First-principles data

| Compound | System | Method | Remark | Mean internuclear distance r of the bonds taking part in the stretch [Å] |
|---|---|---|---|---|
| OH-terminated α-cristobalite SiO2(101) with 4.9 single Si-OH groups per nm² | band of the C-H stretch of CH bonded to two C and Hf (4 modes per cell) at the reacting site after the step O-H* + Hf(MeCp)2Me(OMe) → O-Hf(MeCp)Me(OMe)* + MeCpH, in-plane cell area of 1.6 nm² | PBEsol | the product may have lower forms | 1.092 |